Simulation summary

[PBE] Nd2MgO2Se2 in #137: density = 5.57 g/cm³, energy above competing phases = 50 meV/atom
[r²SCAN+U+rVV10] Na3GdMn2O6 in C2/m: magnetic moment = 0.00 μB per atom
[r²SCAN+U+rVV10] Cs2CuFeCl6 in #139: density = 4.01 g/cm³, energy above competing phases = 39 meV/atom
[PBE] Be2(HPO3)(H2PO2)2·H2O in P1: theoretical band gap = 5.66 eV
[r2SCAN] LaCuSnS3 in Cmcm: density = 5.14 g/cm³, cohesive energy = 4.56 eV/atom
[r2SCAN] aluminum monoxycarbide in #187: volume = 10.4 Å³ per atom
[rev-vdW-DF2] β-zirconium nitride iodide: formation energy = -1.51 eV per atom
[r²SCAN+U+rVV10] LiVCl3 in P-31m: largest atomic moment = 2.46 μB, magnetisation = 0.00 T, lead of parallel spins over the best other order = -133 meV per magnetic atom